DFT results

[MACE-MPA-0 (machine-learned potential)] Hf3CN2 in P-3m1: volume = 12 Å³ per atom
[GW (G0W0 from PBE)] AlAgS2 in P3m1, #156, -1% [1-100] uniaxial strain: theoretical smallest direct gap = 2.890 eV [experiment: unstrained AlAgS2 (chalcopyrite, I-42d): band gap 3.13 eV]